Computed values

Na3NbO4 (I-43m), element: O by harmonic phonons in HSE06 (as a correction to r2SCAN's) -> rms vibrational amplitude of oxygen along a single axis at 0 K with the HSE06 hybrid functional 0.0561 angstrom, rms vibrational amplitude of oxygen along a single axis at 298 K with the HSE06 hybrid functional 0.083 angstrom